Computed values

LDA (VWN) predicts that AuIn (space group P6_3/mmc, No. 194) has a density of states within about 0.2 eV of the Fermi level of 0.431 states/eV per atom and a mean Fermi velocity of 10.06 10⁵ m/s.
DFT-LDA gives TaZr3C4 (space group Pm-3m, No. 221) (remark: doubtful: it includes the strain energy of another functional's geometry) a formation energy of -0.91 eV/atom.
mBEEF predicts that Ba2Mg3Si (space group R-3m, No. 166) has a formation energy of -0.11 eV/atom.
Stillinger-Weber (force field) predicts that CdZn5S4Se2 (space group P3m1, No. 156) (remark: without LO-TO splitting) has a highest zone-center phonon of 455 cm-1.